Simulation summary

When Ag8Sb(100) (I4/mmm) (17.4 Å film) is calculated with r2SCAN+SOC, the density of states within about 0.2 eV of the Fermi level is 0.314 states/eV per atom.
When a neutral As antisite on the Ag site (As_Ag) in AgPd3Ca2As4 (P-4m2) (40-atom cell, from the pure elements) is calculated with r2SCAN meta-GGA, the formation energy is 0.9 eV.
When a 2D sheet of Pt3MgO8 (R-3m) (1 layer) is calculated with r2SCAN+D3(BJ), the formation energy is -0.8 eV per atom.
When the (100) surface of MgZnO2 (Pmma) (14.8 Å film) is calculated with DFT-LDA, the calculated band gap is 2.4 eV. As measured, Mg0.5Zn0.5O (alloy) has a band gap of 4.5 eV (film, metastable solid solution).